Computed values

When an isolated sheet of 2H-tungsten(IV) telluride (space group P6_3/mmc) (1 layer) is calculated with DFT (LDA), the conduction band minimum below the vacuum level is 3.94 eV.